Crystal; Space group; Case; Theory; Remark; Result
W2Ti; I4/mmm, #139; -; DFT (LDA); -; "density of states within about 0.2 eV of the Fermi level 0.960 states/eV per atom; mean Fermi velocity 4.323 10⁵ m/s"
Ta4VMo; P4/mmm; (110) surface, 9.0 Å film; r2SCAN+SOC; doubtful; density of states within about 0.2 eV of the Fermi level 1.055 states/eV per atom
CuZr6As2; -; (10-10)-cut slab, approximately 13 Å thick, indexed in the ordered unit cell, with Hf on the outermost Zr sites; DFT (r2SCAN); -; density of states within about 0.2 eV of the Fermi level 0.892 states/eV per atom
RuLaAsO; P4/nmm, #129; -; r2SCAN-L; -; density of states within about 0.2 eV of the Fermi level 0.273 states/eV per atom